Computed values

CaLaPd4Ga2 (space group P-6m2, #187)
functional: GGA-PBEsol
lowest q = 0 optical phonon frequency ν_opt (minus sign if imaginary): 52.57 cm⁻¹

InGa2Al2Sb5 (space group Cm, #8)
functional: PET-OMAD-S (machine-learned potential)
lowest q = 0 optical phonon frequency ν_opt (minus sign if imaginary): 40.43 cm⁻¹

ZrTeHI (space group R3m, #160)
functional: rVV10
lowest q = 0 optical phonon frequency ν_opt (minus sign if imaginary): 86.83 cm⁻¹

TaV2Co5 (space group I4/mmm)
functional: GGA-PBEsol
lowest q = 0 optical phonon frequency ν_opt (minus sign if imaginary): 143.5 cm⁻¹

WMoS2Se2 (space group P2/m)
functional: PET-MAD-S 1.6+D3(BJ) (machine-learned potential)
lowest q = 0 optical phonon frequency ν_opt (minus sign if imaginary): 18.95 cm⁻¹

CaAuAgIn (space group F-43m, #216)
functional: GGA-PBEsol
lowest q = 0 optical phonon frequency ν_opt (minus sign if imaginary): 62.82 cm⁻¹

LaYNiCu (space group F-43m, #216)
functional: GGA-PBEsol
lowest q = 0 optical phonon frequency ν_opt (minus sign if imaginary): 48.35 cm⁻¹

Hf3ZnO (space group Cmcm, #63)
functional: MACE-MPA-0 (machine-learned potential)
lowest q = 0 optical phonon frequency ν_opt (minus sign if imaginary): 65.32 cm⁻¹